crystal, symmetry, case, functional, remark, result
In2Te5, No. 12, "neutral vacant tellurium site (next to 4 Te), periodic cell with 35 atoms", DFT-LDA, "doubtful: the moment doesn't fit the electron count, so bands are partly filled on this k-mesh", calculated gap between the highest occupied and lowest unoccupied levels 0.000 eV
CaPd4Zn2, No. 139, -, DFT (PBEsol), -, formation energy from the elements -0.49 eV atom⁻¹
ScPdAg, No. 63, "neutral silver-on-palladium antisite, periodic cell with 36 atoms", r2SCAN+SOC, -, density of states within about 0.4 eV of the Fermi energy 0.462 states/eV per atom
V3P, No. 223, "neutral oxygen in an interstitial position, 32-site supercell, μ_V at the V-rich limit", BLYP, doubtful: it includes the strain energy of another functional's geometry, formation energy 0.27 eV